crystal; space group; experiment; functional; K0 [GPa]
magnesium aluminate; Pmma; MgAl2O4 (spinel, Fd-3m): bulk modulus = 197 GPa; r2SCAN; 190
Ga7P7H3Cl3; C2/m; -; r2SCAN+rVV10; 34